Formula	Symmetry	Method	Remark	Top optical phonon [cm⁻¹]
V₂Te₉	C2/c, No. 15	r²SCAN+rVV10	without LO-TO splitting	260
Cr₂P₄O₁₃ (chromium(III) tetraphosphate)	P2₁/c, No. 14	r²SCAN+U	without LO-TO splitting	1329